Computed values

r²SCAN+rVV10 gives La-doped polar orthorhombic Hf0.5Zr0.5O2 (Pca2₁) with La on 6.25% of cation sites and charge-compensating vacancies on 1.56% of O sites ((001) layer strained biaxially by 0%, random alloy modelled by a single Hf15Zr15La2O63 SQS, no domain walls, long axis as 1 and polarization direction as 3, fluorite taken as the nonpolar reference) a clamped-ion piezoelectric constant e33 of 0.60 C m⁻², an e33 − e33^(0), with e33^(0) the clamped-ion term of -2.13 C m⁻² and a frozen-ion elastic constant C33 of 422 GPa.

transition-state theory on rev-vdW-DF2//r²SCAN+rVV10 gives the reaction O-H* + MoF6 → O-MoF5* + HF at a full inhibitor layer of butylphosphonic acid (bound by BuPO3H2 + OH* → PC4H10O3* + H2O; 3.4 per nm²), less one molecule per cell, on a-SiO2 slab with 4.1 surface OH per nm² (lateral cell area 1.45 nm², under 10 Pa of gas) (remark: not checked against measurements; an unconfirmed saddle; one patch of a glass that a learned potential made; the separated products may be too high; the slab has a lower form; with estimated vibrations) a log₁₀ of the net reaction rate per surface site (s⁻¹) at 250 °C, side reactions ignored of -7.4, a log₁₀ of the net reaction rate per surface site (s⁻¹) at 400 °C, side reactions ignored of -6.0 and a log₁₀ of the net reaction rate per surface site (s⁻¹) at 550 °C, side reactions ignored of -5.0.

transition-state theory on optB88-vdW//r²SCAN+rVV10 gives (cyclopentadienyl)tris(dimethylamido)hafnium adsorbed on a full inhibitor layer of thiophene (bound by thiophene → C4H4S*; 2.7 per nm²), less one molecule per cell, on clean W(110) (1.48 nm² supercell) (remark: not checked against measurements; its electronic state is in doubt; with estimated vibrations) an Arrhenius activation energy of molecular desorption at 250 °C of 1.03 eV, a log10 of the molecular desorption rate constant in s⁻¹ at 150 °C of 6.8, a log10 of the molecular desorption rate constant in s⁻¹ at 250 °C of 9.1 and a log10 of the molecular desorption rate constant in s⁻¹ at 350 °C of 10.7.

HSE06-D3//r²SCAN+rVV10 predicts that Mo(CO)6 adsorbed on Si(100)-(2×1), with one H on each dimer atom (coverage 0.85 per nm², intact) (remark: not checked against measurements) has an adsorption energy E_ads (negative = exothermic) of -0.55 eV.